DFT results

When Th2Ti4H13 (space group R3, no. 146) is calculated with r²SCAN, the volume per atom is 8.6 Å³ per atom. We ran r²SCAN on ScPdZn2 (space group Cmcm) and found that its modulus of rigidity (G) is 24 GPa and its E-modulus is 68 GPa.